The band of the Ga-O stretch of OH bonded to Ga (4 modes per cell) at the reacting site before the step O-H* + SiMe3(NMe2) → O-SiMe3* + HNMe2 on (OH + H)/GaAs(110) at full coverage (one OH atop each surface Ga, one H atop each surface As) (in-plane cell area of 1.4 nm²) was studied in r²SCAN+rVV10, where its intensity-weighted band centre (harmonic) equals 629 cm-1 and its harmonic band position after H → D exchange equals 638 cm-1.

thermal ALD NiSi grown on (010) NiSi terminated by both Ni and Si (b < a < c) with Ni(Me-amd)2 and Si3H8 dosed in that order (doses: 10 Pa for 2 s then 100 Pa for 10 s, with 5 s purges, Me-amd: N,N'-dimethylacetamidinate) was studied in a mean-field microkinetic model on rev-vdW-DF2 (worse than guessing on published processes) (remark: this model missed its lab check; growth from the precursor alone may be false; the precursor already loosens a ligand as it lands; the model has no sink for the precursor's carbon, so any that stays limits growth; saturation is unsure, as dense layers rebuild the surface; by-products leave only because the model's crowding weakens their binding; self-limited growth, with solid C favoured; the amount may depend on the film's assumed reach; not yet steady), where its net GPC (Ni, 200 °C) equals 13 atoms/nm² and its net GPC (Si, 200 °C) equals 18 atoms/nm².

Within PBE0-D3(BJ) on r²SCAN+rVV10 geometries, the reaction Zr-O + NH3 → Zr-NH2 + H-O of one molecule with one Zr-O bond in a-Zr2Al2O7 (d(Zr–O) = 2.03 Å, site selected for a low-lying TS and product, Zr attacked (7 O neighbours), O leaving (1 Al + 2 Zr, at 104° and 129° to the bond)) (remark: barely checked against measurements; a learned potential made the glass; other bonds change too; probably about 0.2 eV too low, to judge by coupled cluster on molecules; the search is unsure in glasses with a metal; the attacked bond doesn't fully break) is found to have a saddle-point energy (isolated molecule + pristine glass taken as zero) of 0.97 eV.

Within optB86b-vdW on r²SCAN geometries, Sb migration by the vacancy mechanism in WC [P-6m2] (on C's site, paired with a vacancy of C, rich limits set by the pure elements or spontaneous vacancies, ignoring other compounds) (remark: the same calculation in r2SCAN missed its lab check; diffusion in real samples may be far faster) is found to have a diffusion activation energy at the equilibrium vacancy concentration under W-rich conditions of 5.85 eV and a diffusion activation energy at the equilibrium vacancy concentration under C-rich conditions of 6.34 eV.